ZrVF6 (Fm-3m) | PBEsol | largest atomic moment 2.08 μB | magnetisation 0.00 T | lead of parallel spins over the best other order -18 meV per magnetic atom